Calculated properties

r²SCAN+D3(BJ) predicts that Mo₅Se₈Te₂ [Cm, No. 8] (remark: doubtful) has a CBM effective mass of 0.63 m_e.
r2SCAN meta-GGA predicts that rubidium potassium iodide (Rb₄KI₅) [I4/mmm, No. 139] has a CBM effective mass of 0.35 m_e.
r²SCAN+rVV10 predicts that silver nickel gallium fluoride (AgNi₂GaF₈) [Cmmm, No. 65] has a CBM effective mass of 1.66 m_e.
rVV10 gives Sc₄Se₃STe₂ [Cm, No. 8] (remark: doubtful: the gap is so narrow that the bands may be inverted) a CBM effective mass of 0.48 m_e.
optB88-vdW predicts that strontium palladium fluoride (SrPdF₆) [R3̄m, No. 166] (remark: doubtful) has a CBM effective mass of 1.81 m_e.
GGA-PBEsol predicts that Y₃In₃Se₂S₄ [P1, No. 1] (remark: doubtful) has a CBM effective mass of 0.39 m_e.
LAK predicts that Cs₆TaNbPo₈ [P4̄3m, No. 215] has a CBM effective mass of 0.79 m_e.
PBEsol+D3 predicts that Sb₂S₂Te [R3̄m, No. 166] (remark: doubtful: it relaxed to a cell whose proportions differ from the given one's by over 8%) has a CBM effective mass of 0.11 m_e.
DFT-LDA predicts that magnesium vanadium bromide (Mg₂VBr₆) [C2/m, No. 12] (remark: doubtful: differences from other cells or methods may come from unequal k-meshes, smearings or other settings) has a CBM effective mass of 1.57 m_e.
GGA-PBEsol predicts that SrGaF5 [C2/c] has a CBM effective mass of 0.60 m_e.
r²SCAN+D3(BJ)+SOC gives InGa5Te3Se3 [Cm] a CBM effective mass of 0.28 m_e.
r²SCAN+rVV10 predicts that francium manganese bromide (FrMnBr₃) [P6₃/mmc, No. 194] (remark: not the ground state) has a CBM effective mass of 1.56 m_e.
WC gives the Ti-Ir-Zn-Ga compound TiIrZnGa [F4̄3m, No. 216] a CBM effective mass of 1.57 m_e.
HSE06 hybrid DFT gives potassium barium antimonide (KBaSb) [P6₃/mmc, No. 194] a CBM effective mass of 0.30 m_e.
r2SCAN meta-GGA gives Mg4Pb4Te3SSe4 [P1] (remark: doubtful) a CBM effective mass of 0.29 m_e.
r²SCAN+D3(BJ) predicts that KC₂N₅H₄O₆ [P1, No. 1] (remark: doubtful) has a CBM effective mass of 3.92 m_e.
HSE06 hybrid DFT predicts that Ca₂LaInSe₃S [Pm, No. 6] has a CBM effective mass of 0.50 m_e.
MS1 predicts that francium cadmium iodide (FrCdI₃) [C2/m, No. 12] has a CBM effective mass of 0.41 m_e.
WC gives SnInS₂Br [P2₁/m, No. 11] a CBM effective mass of 0.47 m_e.
MVS gives AgBC₄N₄ [P4̄3m, No. 215] a CBM effective mass of 2.49 m_e.
MS1 gives GaAl₂PSb₂ [Imm2, No. 44] a CBM effective mass of 0.20 m_e.
rev-vdW-DF2 predicts that strontium lead oxide (Sr₃Pb₅O₈) [Cm, No. 8] has a CBM effective mass of 0.33 m_e.
MS1 gives Sn₂HgO₂Cl₂ [C2/m, No. 12] a CBM effective mass of 0.72 m_e.
r2SCAN meta-GGA predicts that Ga2PAs [P21/m] has a CBM effective mass of 0.21 m_e.
DFT-LDA predicts that Pb₂Cl₅F [I4mm, No. 107] has a CBM effective mass of 0.38 m_e.
TM gives scandium gallium aluminum nitride (Sc₂Ga₃AlN₆) [Cmmm, No. 65] a CBM effective mass of 0.27 m_e.
MGGAC predicts that barium zinc selenide (BaZnSe₂) [P4₂/m, No. 84] has a CBM effective mass of 0.39 m_e.
mBEEF gives Ba₂SbH [P4/nmm, No. 129] a CBM effective mass of 0.28 m_e.
r²SCAN+rVV10 predicts that a sheet of Mo2SeTe3 [Cm] (1 layer) has a CBM effective mass of 0.59 m_e.
GGA-PBEsol predicts that Ga₂BP₂As [I4̄m2, No. 119] has a CBM effective mass of 0.31 m_e.
GGA-PBEsol predicts that cadmium tin oxide (CdSnO₃) [R3c, No. 161] has a CBM effective mass of 0.15 m_e.
r2SCAN meta-GGA predicts that TlHF₂ [C2/m, No. 12] has a CBM effective mass of 0.58 m_e.